Simulation summary

Si4O5N2 on Si(001), O atom (bonded to 2 Si at 1.65 to 1.67 Å with an angle of 170°; 1.4 Å from the defect's centre; 2.5 Å into the amorphous Si4O5N2 from the interface) at an O vacancy with added F (charge 0; spin moment 1 μB; 2.1 Å into the amorphous Si4O5N2 from the interface) in a stack
functional: HSE06
remark: one small model of the interface
O IAO charge (ground state): -0.89 e

amorphous HfO2 on amorphous InGaZnO4, O atom (bonded to 3 Hf at 2.03 to 2.07 Å; 2.4 Å from the defect's centre; 1.9 Å into the amorphous HfO2 from the interface) at an O vacancy (charge 0; 1.8 Å into the amorphous HfO2 from the interface) in a stack
functional: HSE06
remark: one small model of the interface; this charge may be bound only by the small cell
O IAO charge (ground state): -0.69 e

amorphous ZrO2/amorphous Al2O3 heterostructure, O atom (bonded to 3 Zr at 2.00 to 2.14 Å; 2.8 Å from the defect's centre; 4.2 Å into the amorphous ZrO2 from the interface) at an O vacancy (charge 0; 5.6 Å into the amorphous ZrO2 from the interface) in a stack
functional: HSE06
remark: one small model of the interface
O IAO charge (ground state): -0.74 e

Hf0.5Zr0.5O2/SiO2 (IL)/Si(001), O atom (bonded to 1 Zr at 2.07 Å and 2 Hf at 2.17 to 2.19 Å; 4.1 Å from the defect's centre; 4.3 Å into the amorphous Hf0.5Zr0.5O2 from the SiO2/Hf0.5Zr0.5O2 interface nearest the channel's upper face) at interstitial H (charge -1; 4.7 Å into the amorphous Hf0.5Zr0.5O2 from the SiO2/Hf0.5Zr0.5O2 interface nearest the channel's lower face) in a stack
functional: HSE06
remark: one small model of the interface
O IAO charge (ground state): -0.80 e

amorphous La2O3/amorphous HfO2 heterostructure, O atom (bonded to 3 La at 2.26 to 2.56 Å; 2.4 Å from the defect's centre; 5.3 Å into the amorphous La2O3 from the interface) at an O vacancy (charge +1; spin moment 1 μB; 3.5 Å into the amorphous La2O3 from the interface) in a stack
functional: HSE06
remark: one small model of the interface
O IAO charge (ground state): -0.75 e

amorphous Hf0.5Zr0.5O2/amorphous SiO2 heterostructure, O atom (bonded to 2 Hf at 2.05 to 2.21 Å and 2 Zr at 2.14 to 2.83 Å; 4.9 Å from the defect's centre; 2.8 Å into the amorphous Hf0.5Zr0.5O2 from the interface) at an O vacancy (charge +2; 5.6 Å into the amorphous Hf0.5Zr0.5O2 from the interface) in a stack
functional: HSE06
remark: one small model of the interface; includes a wider rearrangement of the stack
O IAO charge (ground state): -0.82 e